First-principles data

crystal & space group & system & functional & result \\
\hline
c-silicon & - & B-vacancy pair (B_Si–v_Si), charge -1, spin 1, about C3v symmetry, nucleus: Si with 4 Si at 2.36 to 2.37 Å, 3.97 Å from the atom with the most spin, mean of 3 alike & DD-PBE0 on HSE06 geometries & spin-up minus spin-down electron count in the atom's Voronoi cell 0.026 electrons \\
4H-silicon carbide & P63mc & Mg-on-Si substitution, 4H polytype, charge 0, spin 1, on the quasi-cubic site of Si, about Cs symmetry, nucleus: Si with 4 C at 1.85 to 1.89 Å, 1.85 Å from the atom with the most spin, mean of 2 alike & HSE06 & spin-up minus spin-down electron count in the atom's Voronoi cell 0.003 electrons; N_s↑ − N_s↓ in the atom's PAW sphere -0.003 electrons; p-orbital spin population in the atom's PAW sphere -0.005 electrons; d contribution to the site's PAW-sphere spin magnetisation 0.009 electrons \\